Computed values

Formula & Symmetry & Functional & Remark & Result \\
\hline
trigonal RbSrBiBr6 & P312 & optPBE-vdW & - & bulk modulus 13 GPa \\
Mg2Nb2O7 & C2/m & MS1 & - & mean electron mass 2.01 electron masses \\
CaLa2Ir & R-3m & PET-OMat-S (machine-learned potential) & - & elastic constant C44 8.07 GPa; Poisson's ratio (Hill average) 0.301; longitudinal speed of sound in a polycrystal 2.556 km/s; transverse speed of sound in a polycrystal 1.363 km/s; elastic Debye temperature 135.3 K \\
rhombohedral NaAlSe2 & R-3m & MACE-MPA-0 (machine-learned potential) & without LO-TO splitting & top optical phonon 329 cm⁻¹ \\